{"formula": "hexagonal Mn3Ge", "sg": "P63/mmc", "xc": "r²SCAN", "net magnetization [Bohr magnetons per atom]": 0.66, "measured": "Mn3Ge (D0_22, I4/mmm): saturation moment per atom 0.23 μB (298 K, composition Mn3.4Ge)"}